Computed values

Task: estimate the GGA-PBE result for Sn6PAs3 (space group R-3m) (on the lattice of Cd6PAs3) (remark: doubtful).
Answer: density of states within about 0.2 eV of the Fermi level 0.330 states/eV per atom

Task: estimate the GGA-PBE result for tetragonal calcium titanium niobium oxide (Ca2TiNbO6) (space group P4/mmm) (keeping the Sr2TiNbO6 lattice).
Answer: density of states within about 0.2 eV of the Fermi level 0.213 states/eV per atom

Task: estimate the RPBE result for orthorhombic zirconium tungsten carbide (ZrWC) (space group Ima2).
Answer: density of states within about 0.2 eV of the Fermi level 0.493 states/eV per atom

Task: estimate the GGA-PBEsol result for rhombohedral vanadium molybdenum nitride (VMoN2) (space group R-3m).
Answer: density of states within about 0.2 eV of the Fermi level 0.806 states/eV per atom and mean Fermi velocity 4.010 10⁵ m/s

Q: What does r²SCAN give for ZrPtSSe3 (space group P3m1)?
A: The density of states within about 0.2 eV of the Fermi level is 0.098 states/eV per atom.

Task: estimate the GGA-PBE result for orthorhombic Li2Ca2SbAs (space group Pmm2) (-1.2% axial strain in the [100] direction).
Answer: density of states within about 0.2 eV of the Fermi level 0.229 states/eV per atom, energy relative to the unstrained cell 0.900 meV/atom and uniaxial stress, positive in tension -0.716 GPa

Task: estimate the GGA-PBE result for full-Heusler MnCo2Si.
Answer: density of states within about 0.2 eV of the Fermi level 0.303 states/eV per atom, mean Fermi velocity 5.141 10⁵ m/s, spin polarisation near the Fermi level 99.45 % and largest spin moment on one atom 2.858 μB
As measured, it has an ordered moment of 3.57 μB (Heusler, for Mn).

Q: What does r²SCAN give for TaWMo2P4 (space group Pmm2) (-0.8% biaxial strain in the (001) plane)?
A: The density of states within about 0.2 eV of the Fermi level is 0.354 states/eV per atom, the energy relative to the unstrained cell is 2.912 meV/atom and the mean in-plane stress, positive in tension is -3.887 GPa.

Task: estimate the GGA-PBEsol result for orthorhombic TaNbAsP (space group Imm2) (+1.6% axial strain in the [010] direction).
Answer: density of states within about 0.2 eV of the Fermi level 0.148 states/eV per atom, energy relative to the unstrained cell 2.661 meV/atom and uniaxial stress, positive in tension 3.353 GPa

Q: What does SCC-DFTB (tight binding) give for silver (under 4.5 GPa pressure)?
A: The density of states within about 0.2 eV of the Fermi level is 0.326 states/eV per atom and the mean Fermi velocity is 11.90 10⁵ m/s.

Task: estimate the optB88-vdW result for orthorhombic Nb3TaCN3 (space group Pmm2) (keeping the Nb3VCN3 lattice).
Answer: density of states within about 0.2 eV of the Fermi level 0.450 states/eV per atom

Task: estimate the LDA result for monoclinic SnCd3Se3Te (space group Pm) (keeping the SnGe3Se3Te lattice).
Answer: density of states within about 0.2 eV of the Fermi level 0.189 states/eV per atom

Task: estimate the r²SCAN result for orthorhombic tantalum niobium carbide (TaNb2C3) (space group Amm2) (keeping the TaNb2N3 lattice).
Answer: density of states within about 0.2 eV of the Fermi level 0.685 states/eV per atom

Q: What does GGA-PBE give for cubic Mn3Ga intermetallic (space group Pm-3n)?
A: The density of states within about 0.2 eV of the Fermi level is 1.394 states/eV per atom, the spin polarisation near the Fermi level is 30.13 % and the largest spin moment on one atom is 0.273 μB.
Experiment gives Mn3Ga (D0_22, I4/mmm) an ordered moment of 3.29 μB (for Mn, 2b site, total magnitude, tilted 21 deg from c-axis, neutron diffraction).

Task: estimate the RPBE result for tetragonal PtRhAl4 intermetallic (space group P4/mmm) (+3% axial strain in the [100] direction).
Answer: density of states within about 0.2 eV of the Fermi level 0.417 states/eV per atom

Task: estimate the GGA-PBE result for D022 vanadium trialuminide.
Answer: density of states within about 0.2 eV of the Fermi level 0.207 states/eV per atom and mean Fermi velocity 2.138 10⁵ m/s

Q: What does PW91 give for tetragonal CoCu2Al intermetallic (space group P4mm)?
A: The density of states within about 0.2 eV of the Fermi level is 0.490 states/eV per atom, the mean Fermi velocity is 3.751 10⁵ m/s, the spin polarisation near the Fermi level is 13.35 % and the largest spin moment on one atom is 0.245 μB.

Q: What does GGA-PBEsol give for Co2PtNi2 (space group R-3m) (+0.8% biaxial strain in the (0001) plane)?
A: The density of states within about 0.2 eV of the Fermi level is 1.256 states/eV per atom, the spin polarisation near the Fermi level is -74.17 %, the largest spin moment on one atom is 1.782 μB and the mean in-plane stress, positive in tension is 4.001 GPa.

Q: What does r2SCAN+rVV10 give for monoclinic Au6STeCl2 (space group C2) (remark: doubtful)?
A: The density of states within about 0.2 eV of the Fermi level is 0.067 states/eV per atom.

Task: estimate the GGA-PBE result for monoclinic tantalum titanium vanadium carbide (Ta2TiVC4) (space group P2/m) (+2% isotropic strain within the (010) plane).
Answer: density of states within about 0.2 eV of the Fermi level 0.399 states/eV per atom, energy relative to the unstrained cell 15.95 meV/atom and mean in-plane stress, positive in tension 11.91 GPa

Task: estimate the GGA-PBE result for D023 hafnium trialuminide (+1.5% isotropic strain within the (100) plane).
Answer: density of states within about 0.2 eV of the Fermi level 0.286 states/eV per atom, energy relative to the unstrained cell 5.241 meV/atom and mean in-plane stress, positive in tension 3.185 GPa

Task: estimate the AM05 result for 3R-niobium diselenide (-1.5% isotropic strain within the (0001) plane).
Answer: density of states within about 0.2 eV of the Fermi level 0.820 states/eV per atom and mean Fermi velocity 2.720 10⁵ m/s

Task: estimate the r²SCAN result for TaNbCr4 (space group F-43m).
Answer: density of states within about 0.2 eV of the Fermi level 0.895 states/eV per atom

Q: What does r²SCAN give for Ta2NbC3 (space group P-62m) (on the lattice of Ta2NbN3)?
A: The density of states within about 0.2 eV of the Fermi level is 0.583 states/eV per atom.